Calculated properties

Calculations on hexagonal Al₃NiY₃Ge₂ [P-62m, hexagonal] with r²SCAN with the coupling to phonons yield a Sommerfeld coefficient γ in r2SCAN, with any correction for spin-orbit coupling of 12.48 mJ/(mol K²).

Calculations on tetragonal Ba₅TlI₄ [I4/m, tetragonal] with r2SCAN yield a density of 5.16 g/cm³, an energy above competing phases of -9 meV/atom, a cohesive energy of 3.15 eV/atom and a states at Fermi level of 0.33 per eV per atom.

Calculations on trigonal Rh₃Tm₂Li [P-3m1, trigonal] with r2SCAN (remark: 4f moments left out) yield a net magnetic moment of 0.00 μB/atom.

With HSE06, we obtain for orthorhombic CrLiNaO₄ [Cmcm, orthorhombic] a lattice thermal conductivity along a at 300 K by the Boltzmann equation in HSE06 of 2.24 W/(m K), a lattice thermal conductivity along b at 300 K by the Boltzmann equation in HSE06 of 1.56 W/(m K), a lattice thermal conductivity along c at 300 K by the Boltzmann equation in HSE06 of 3.59 W/(m K), a free path beyond which half of the heat is carried at 300 K by the Boltzmann equation in HSE06 of 8.6 nm, a mean lattice thermal conductivity with one isotope of each element at 300 K by the Boltzmann equation in HSE06 of 2.47 W/(m K) and a share of the heat-carrying phonons' scattering that is by four-phonon collisions at 300 K by the Boltzmann equation in HSE06 of 17.0 %.

With r2SCAN, we obtain for CaZrN2 [R-3m] a net magnetic moment of 0.00 μB/atom.

With r²SCAN+rVV10, we obtain for trigonal CuYTe₂ [P3m1, trigonal] (temperature: 300) a lattice thermal conductivity along c at 300 K by the Boltzmann equation in r2SCAN of 3.33 W/(m K).

Calculations on tetragonal InTc [I4/mmm, tetragonal] with revTPSS yield a volume of 18.4 Å³/atom.

Calculations on BiRuO4 [C2/c] with r2SCAN yield a net magnetic moment of 0.00 μB/atom.

With r2SCAN, we obtain for orthorhombic Sn₂PdCa [Cmcm, orthorhombic] a shear modulus of 27 GPa and a Young's modulus of 71 GPa.

With DD-RSH-CAM with spin-orbit coupling, we obtain for Y₃Sc₂Ga₃O₁₂ garnet a calculated band gap of 6.95 eV.

With r2SCAN, we obtain for tetragonal CoPrSrO₄ [I4mm, tetragonal] (remark: 4f moments left out) a net magnetic moment of 0.00 μB/atom.

With r2SCAN, we obtain for the (100) surface of NiNbO4 [I41md] a surface energy of 0.65 J/m2.

Calculations on β-Sn [I41/amd] with Ziman's formula (on r²SCAN's electron-phonon coupling, with PBEsol's spin-orbit correction) yield a rise of the phonon-limited resistivity with temperature at 300 K in r2SCAN, with any correction for spin-orbit coupling of 0.342 % per K.

With r2SCAN, we obtain for 413 MAX phase Ti₄AlN₃ (10-12) a surface energy of 2.16 J/m2.

Calculations on monoclinic Rh₂Bi₅O₁₂ [C2/m, monoclinic] with r2SCAN yield a density of 8.93 g/cm³, an energy above competing phases of 36 meV/atom, a cohesive energy of 4.10 eV/atom and a states at Fermi level of 0.26 per eV per atom.

Calculations on hexagonal Sn₃Sr₂O₈ [P6₃mc, hexagonal] with TASK yield a calculated excess of the least direct gap over the band gap in TASK of 0.12 eV.